Computed values

Within r2SCAN+rVV10, antipolar orthorhombic (Pbca) HfO2 with Sr on 6.25% of the cation sites and compensating vacancies on 3.12% of the O sites, with the dopants filling adjacent cation planes in turn, normal to the polar phase's b axis (stress-free, Hf30Sr2O62 cell) is found to have a Bader charge of Sr (average) of 1.60 e, a Bader charge of Hf (average) of 2.72 e and a Bader charge of O (average) of -1.37 e.